1. SiO₂/Si₀.₅Ge₀.₅(001) strained to Si, O atom (bonded to 2 Si at 1.61 to 1.67 Å with an angle of 131°; 3.1 Å from the defect's centre; 1.5 Å into the amorphous SiO2 from the interface) at a Si dangling bond (backed by two Si and one Ge, a centre of the Pb family) (charge -1; 0.7 Å into the Si0.5Ge0.5 from the interface) in a stack: r²SCAN ΔSCF on HSE06 geometries (remark: atoms' shifts narrowly missed their lab check; one small model of the interface; the alloy is an ordered stand-in) core-level O 1s binding-energy shift (relative to the same atom without the defect) -0.65 eV
2. clean c-TaN(100) with a distorted structure, surface Ta atom (bonded to 5 N, and to Cl and Mo of the adsorbate; 0.4 Å below the adsorbate-free surface's top heavy atom) beside intact adsorbed MoOCl4, at a coverage of 0.65/nm²: r²SCAN ΔSCF on r²SCAN+rVV10 geometries (remark: its lab check passed, but had no case like this; the thin slab distorts; the surface is metastable, as it has a lower form; partly dissociated, with a bond stretched by over 18%; the slab is probably too thin, so it may be 0.4 eV off; its calibration, in a metal, may not carry over; at best metastable, as a reacted form is lower) core-level Ta 4f7/2 binding energy (from the Fermi level, calibrated to one measured line) 24.16 eV
3. zircon-type HfO₄Si, Cu_Hf, charge -1, spin 1, about C2v symmetry, nucleus: Si with 4 O at 1.63 Å, 3.39 Å from the atom with the most spin, mean of 2 alike: r²SCAN on HSE06 geometries (remark: the isotropic part lacks core polarization) isotropic ²⁹Si hyperfine coupling a -1.80 MHz, axial ²⁹Si hyperfine coupling b (A∥ = a + 2b) -0.86 MHz
4. amorphous multicomponent oxide with In, Ga and Zn cations in a mole ratio of 4:1:1, O atom (bonded to 4 In; 3.46 Å from the defect) at interstitial H (charge -1; as a hydroxyl; nearest metals Zn at 2.4 Å, In at 2.5 Å, Zn at 2.7 Å, In at 2.8 Å and In at 3.0 Å): HSE06 on r²SCAN geometries (remark: such values missed their lab check; a learned potential made the glass; it may ionize in a larger cell; metals trap two of the electrons, and in HSE06 such forms are almost never as stable as charge +1; the sign means little, as η is near 1) quadrupole coupling C_Q of ¹⁷O -1.87 MHz
5. wurtzite-type Zn₀.₆₇Mg₀.₃₃O(0001) capacitor with Hf-terminated HfN(111) electrodes at zero bias, thickness: 8 cation planes, alloy ordering: zigzag chains of the minority cation, electrodes: B1 HfN strained to the film, domain state: single: r²SCAN+rVV10 (remark: the same calculation in HSE06 missed its lab check; an interface reacted; carriers spilled into the film in r2SCAN+rVV10, so barriers and fields reflect a pinned band edge, not the interface) electron barrier (interface that the polarization points away from) -0.14 eV, electron barrier (interface that the polarization points toward) -1.02 eV, hole barrier (interface that the polarization points away from) 2.29 eV, hole barrier (interface that the polarization points toward) 3.18 eV
6. the reaction Al(CH3)2(Cp)* → Al(CH3)(Cp)* + CH3* on Al-terminated RuAl(100): rev-vdW-DF2 (remark: this method missed its lab check; an adsorbate's ring lies on the surface, and has nearly left its metal) activation barrier from the adsorbed reactant 0.76 eV
7. additional cobalt atom in the amorphous Hf₂Si₂O₅N₂ matrix, in the 0 charge state, mean over the most stable site of each cell: PBEsol on r²SCAN geometries (remark: not checked against measurements; a learned potential made the glass; an electronic state is unsure) solution energy (against bulk Co) 1.89 eV, solution energy (against a free Co atom) -3.93 eV
8. amorphous multicomponent oxide with In, Ga and Zn cations in a mole ratio of 1:3:2, O atom (bonded to 2 Ga and 1 Zn; 3.50 Å from the defect) at interstitial H (charge -1; as H on metal; nearest metals In at 1.8 Å, In at 2.3 Å, Ga at 2.4 Å, Ga at 2.7 Å and Ga at 3.1 Å): DFT-r2SCAN (remark: such values missed their lab check; a learned potential made the glass; usually not the lowest form at this charge; includes a lasting rearrangement of the glass) quadrupole coupling C_Q of ¹⁷O 4.99 MHz, field-gradient asymmetry η 0.75
9. P on Ge's site with added H near the interface of GeO2 on Ge(001), 3.6 Å into the Ge from interface 1: DFT-r2SCAN (remark: one site in one model; one charge is only metastable; the same calculation in HSE06 missed its lab check) transition level above valence band of Ge (+2/+1) -0.59 eV, transition level above valence band of Ge (+1/0) -0.34 eV
10. Ge(111) with a single hydrogen atom chemisorbed on each first-layer germanium atom, etch step (*Ge)GeF3 + HCl(g) → *GeH + GeClF3(g) (HCl breaking the last Ge-Ge back bond; once the site has reacted with 2 HF), 1.25 nm² supercell: HSE06-D3(BJ)//r²SCAN+rVV10 with a ωB97M-V cluster correction (remark: not checked against measurements) adsorption energy before reaction (negative if bound) -0.31 eV
11. OH adsorbed on β-Si3N4(0001) with 6.0 Cl and 6.0 NH per nm², coverage 0.67 per nm², reacted: its O on 1 Si, Cl came loose from the slab, and in the surface 1 Si-Cl bond opened: HSE06-D3//r²SCAN+rVV10 (remark: not checked against measurements; other products may be lower) reactive adsorption energy from the gas (negative if exothermic) -1.14 eV
12. 4H-SiC in P63mc, Si on C's site next to Ti on Si's site, 4H polytype, charge +3, spin 1/2, on the quasi-cubic site of C and the quasi-cubic site of Si, about Cs symmetry: r²SCAN on HSE06 geometries (remark: the ground state is unsure) net spin on all the C atoms 0.17 electrons, net spin on all the Si atoms 0.25 electrons, net spin on all the Ti atoms 0.58 electrons
13. thermal ALD of Ru on Ru(0001) from RuH2(PF3)4, then N2O, doses: 10 Pa for 2 s then 100 Pa for 10 s, with 5 s purges: a mean-field microkinetic model on optB88-vdW//rev-vdW-DF2 (worse than guessing on published processes) (remark: this model missed its lab check; self-limited growth; growth that counts as self-limited may still rise with the dose) net Ru growth per cycle (200 °C) 3.2 atoms/nm²
14. α-Al₂O₃, (Zn_Al–Si_Al) defect complex, C1-symmetric defect with net charge +1: DFT-r2SCAN mean distance from Si to 3 O neighbours (for the defect's Si) 1.756 Å, net spin moment 1 μB
15. conversion of adsorbed CpRh(cod) plus adsorbed O into adsorbed CpRh(cyclo[CCH₂CH₂CHCHCH₂CH₂CH]) plus adsorbed OH on rhodium (100), cod: 1,5-cyclooctadiene: harmonic transition-state theory on r²SCAN+rVV10//rev-vdW-DF2 (remark: the same calculation in rev-vdW-DF2 missed its lab check on barriers; an adsorbate's ring lies on the surface, and has nearly left its metal) log10 of the backward rate constant in s⁻¹ (300 °C, per site at unit coverages) -20.9
16. amorphous multicomponent oxide with In, Ga and Zn cations in a mole ratio of 2:1:3, O atom (bonded to 2 In and 2 Zn; 3.56 Å from the defect) at interstitial H (charge -1; as a hydroxyl; nearest metals Zn at 2.4 Å, Zn at 2.5 Å, Ga at 2.5 Å, In at 2.8 Å and Ga at 3.0 Å): HSE06 on r²SCAN geometries (remark: such values missed their lab check; a learned potential made the glass; metals trap two of the electrons, and in HSE06 such forms are almost never as stable as charge +1; includes a lasting rearrangement of the glass) quadrupole coupling C_Q of ¹⁷O -3.23 MHz
17. reaction RhCl(CO)2* → Rh(CO)2* + Cl* on Si-terminated MnP-type RhSi(011) (axes b < a < c) precovered with 7.6 CH3 per nm², 1.58 nm² surface supercell: optB88-vdW//rev-vdW-DF2 (remark: the same calculation in rev-vdW-DF2 missed its lab check on clean surfaces' barriers; the surface itself rearranges; the layer rearranges into a higher form than its reference, and a lower one may exist; the barrier may be too high, as the path starts above the reactants' lowest state; the search may have missed a lower arrangement of the layer) activation barrier from the adsorbed reactant 0.56 eV
18. NiSi in Pnma, Al-N pair (Al on Si's site and N off-centre on a vacant Ni site), MnP type structure, 96-site supercell, 1.90 Å apart, on lattice sites 2.26 Å apart, sharing 1 host neighbour, N beside 2 Si and 1 Ni: RPBE on rescaled r²SCAN geometries (remark: not checked against measurements; may include binding to the vacancy beside N; the interaction reaches far, so further shells and periodic images may matter) binding energy (positive if they attract) 0.377 eV
19. adsorbate-free Ir(111) surface, ordered monolayer of the carboxylic acid C7H6O2 (R-COOH → RCOO* + ½ H2, R = phenyl), packing density 4.49 molecules/nm², 2 per supercell: r²SCAN+rVV10 on rev-vdW-DF2 geometries (remark: not checked against measurements) work function of the uncoated surface 5.64 eV
20. Ti substituting for W at the tetragonal WSi₂(110)/Ta-terminated WC-type TaN(0001) coincidence interface, 1 solute per 0.71 nm², 4:9 surface unit cell match, twist angle 0.2°, TaN strain 3.1% and 2.3%: DFT-r2SCAN (remark: not checked against measurements; an idealized interface, with no sites tried inside the TaN) segregation energy from a substitutional site in bulk WSi2 (negative if bound) (most stable site) -0.19 eV
21. an intermediate of the gas-phase protolysis TiCpCl3 + N2H4 → Ti(NH2NH)CpCl2 + HCl, singlet, whose only reacting bonds are the old H-N and the new Ti-N: PW6B95-D3(BJ)//ωB97X-D3(BJ) (remark: not checked against measurements) enthalpy at 298 K relative to the separated reactants -19.7 kJ/mol
22. m-HfO₂, (Y_Hf–Ti_Hf) defect complex, charge -1, atom: Ti with 7 O at 1.82 to 2.47 Å, part of the defect: HSE06 ΔSCF on r²SCAN geometries (remark: such values missed their lab check, which had only other elements) core-level Ti 2p binding-energy shift (relative to Ti on Hf's site at charge 0) -0.28 eV
23. the aqueous oxidation of the In-As bond of In(OH)2(H2O)-AsH2 (a cluster model of InAs) by H2O2, 6 further explicit waters, etchant at 1 mol/L, multistep oxidation: PBE0-D3(BJ)/SMD//B3LYP-D4 (remark: this method missed its lab check; the change with temperature is unreliable; the metal has fewer neighbors than in many solids, so may react far more easily than its film; the metal may hold too few waters; ωB97M-V's barriers on metals are below measured ones) log10 of the Eyring rate per bond in s⁻¹ (80 °C, 1 mol/L of etchant) -4.2
24. 2H-AlN, (Nᵢ–Si_Al) defect complex, charge 0, Cs symmetry, local vibrational mode: the highest of 2, an asymmetric N-N-Si stretch: DFT-r2SCAN harmonic wavenumber 1208 cm-1, harmonic wavenumber (¹⁵N in place of ¹⁴N at the defect's N) 1181 cm-1, harmonic wavenumber (³⁰Si in place of ²⁸Si at the defect's Si) 1204 cm-1, harmonic wavenumber (¹⁵N in place of ¹⁴N at an N 1.48 Å from the defect's N) 1200 cm-1
25. gaseous HfCl3(NEtMe), name: trichloro(ethylmethylamido)hafnium: G0W0@ωB97X-D3(BJ)//ωB97X-D3(BJ) (remark: not checked against measurements) binding energy of occupied level 19 (counted from the highest, with levels of like energy grouped) 24.5 eV, binding energy of occupied level 20 (counted from the highest, with levels of like energy grouped) 28.0 eV
26. amorphous TiSi2O6, reaction Si-O + H2O → Si-OH + H-O of one molecule with one Si-O bond, at one 1.61 Å bond picked for a low transition state, with the attacked Si bonded to 4 O, and the leaving O to 1 Si and 2 Ti at angles of 111° and 138° to the bond: transition-state theory on r²SCAN+rVV10 (remark: not checked against measurements; a learned potential made the glass; other bonds change too; the search is unsure in glasses with a metal; includes the molecule's move from another atom, where it may react more easily; the attacked bond doesn't fully break; no tunnelling or back reaction) log10 of the rate constant in s⁻¹ (once the molecule is beside the bond, 400 °C) 6.1, log10 of the rate constant in s⁻¹ (once the molecule is beside the bond, 900 °C) 9.1
27. single Cu atom adsorbed on the Pt(111) surface at a biaxial tensile strain of 3%: DFT-PBEsol distance to the nearest Pt atom (at its lowest site) 2.46 Å, height above the clean surface's outermost atom (at its lowest site) 1.73 Å, Bader charge (at its lowest site) 0.31 e, magnitude of its Hirshfeld spin moment (at its lowest site) 0.00 μB, energy in the hcp hollow less that in the fcc hollow 0.077 eV
28. bare molybdenum (110) substrate, band of the in-plane vibration of H bonded to three Mo (the highest in wavenumber of 3 such; 2 modes per cell) at the reacting site after the step SiH2* → SiH* + H* (earlier: SiH4 dissociates at its bond to H, then the fragment gives H to the face), 1.1 nm² supercell: r²SCAN+rVV10 (remark: not checked against measurements; the product may have lower forms) infrared intensity (per cell, field normal to the surface) 0.3 km/mol
29. gaseous Fe(C4H6)(CO)3, name: (butadiene)tricarbonyliron: G0W0@ωB97X-D3(BJ)//ωB97X-D3(BJ) (remark: not checked against measurements) binding energy of occupied level 19 (counted from the highest, with levels of like energy grouped) 19.2 eV, binding energy of occupied level 20 (counted from the highest, with levels of like energy grouped) 20.9 eV, binding energy of occupied level 21 (counted from the highest, with levels of like energy grouped) 23.0 eV, binding energy of occupied level 22 (counted from the highest, with levels of like energy grouped) 26.1 eV, binding energy of occupied level 23 (counted from the highest, with levels of like energy grouped) 34.6 eV
30. c-Si, (Fᵢ–Sn_Si) defect complex, total magnetic moment 1 μB for q = 0 and 0 μB for q = -1, metastable configuration at q = 0: DFT-r2SCAN (remark: one charge is never the lowest (negative U)) mass-weighted displacement ΔQ between the charge states (0/-1) 1.24 amu^½ Å, largest displacement of an atom between the charge states (0/-1) 0.08 Å
31. CF2 adsorbed on bare RuO2(110), coverage 0.85 per nm², intact: vdW-DF2 (remark: the same calculation in r2SCAN+rVV10 missed its lab check) adsorption energy (negative if bound) -2.16 eV
32. Ia-3 In₂O₃ with 9.5×10²⁰ Re atoms/cm³ occupying 3.12% of the In positions, charge-neutral periodic doping, site bonded to 6 oxygen atoms, cell fixed to the undoped r2SCAN lattice, dopant site symmetry -3, no spin-orbit interaction: HSE06 on r²SCAN geometries (remark: not checked against measurements) shift of the valence band edge on doping (aligned at the host's cores) -0.052 eV, spectral weight kept by the valence band edge 87 %, share of the valence band edge on Re 0.2 %, shift of the conduction band edge on doping (aligned at the host's cores) -0.064 eV, spectral weight kept by the conduction band edge 98 %, share of the conduction band edge on Re 1.4 %